Q: What does HSE06 hybrid DFT give for ZrGe2O6 (Pbcn)?
A: The calculated energy band gap is 4.82 eV.

Task: estimate the QSGW result for BiSe₂ (C2/m).
Answer: calculated energy band gap 1.43 eV

Q: What does HSE06 hybrid DFT give for δ-SrSiO₃?
A: The calculated energy band gap is 6.17 eV.

Q: What does r2SCAN meta-GGA give for MgCd₂Te₃ (Cc)?
A: The calculated energy band gap is 1.78 eV.

Task: estimate the evGW0 result for BaCaTe₄ (P4/nbm).
Answer: calculated energy band gap 1.36 eV

Q: What does an optimally tuned hybrid with spin-orbit coupling give for SrHg2O2Cl2 (P21/c)?
A: The calculated energy band gap is 3.54 eV.

Q: What does r2SCAN+U give for Zr2SnO6 (C2/m)?
A: The calculated energy band gap is 3.59 eV.

Task: estimate the DD-r2SCANH result for Ra2HoNbO6 (Fm-3m) (remark: 4f levels left out).
Answer: calculated energy band gap 5.33 eV